Crystal & System & Functional & Remark & Result \\
\hline
B solute at the Σ5(210)[001] STGB in bcc Mo & one impurity atom per 0.89 nm² & DFT-r2SCAN & not checked against measurements & free-surface segregation energy from an interstitial site in bulk Mo (negative if bound) (solute at its most stable site on either fracture surface) -3.00 eV \\
O at the coincidence interface of Mo(110) with TiN(001) & one solute atom per 0.84 nm², matched at 12:10 surface cells, rotated by 26.2°, TiN strained by -1.9% and -4.1% & DFT-r2SCAN & not checked against measurements; an idealized interface, with no sites tried inside the TiN; the fracture surfaces are metastable & free-surface segregation energy from an interstitial site in bulk Mo (negative if bound) (solute on the TiN fracture surface) -3.22 eV \\
N at the coincidence interface of Mo(110) with N-terminated wurtzite AlN(000-1) & solute coverage 1 atom per 0.84 nm², 6:5 coincidence cell, 19.5° rotation, AlN strained 1.4% and -0.6% & DFT-r2SCAN & not checked against measurements; an idealized interface, with no sites tried inside the AlN; includes a transfer of charge that parted faces wouldn't have & free-surface segregation energy from an interstitial site in bulk Mo (negative if bound) (solute on the AlN fracture surface) -0.67 eV \\
O at the coincidence interface of Mo(110) with Ru(0001) & one solute atom per 1.05 nm², matched at 15:16 surface cells, rotated by 24.7°, Ru strained by 3% and 0.9% & DFT-r2SCAN & not checked against measurements; an idealized interface, with no sites tried inside the Ru & free-surface segregation energy from an interstitial site in bulk Mo (negative if bound) (solute on the Mo fracture surface) -4.14 eV \\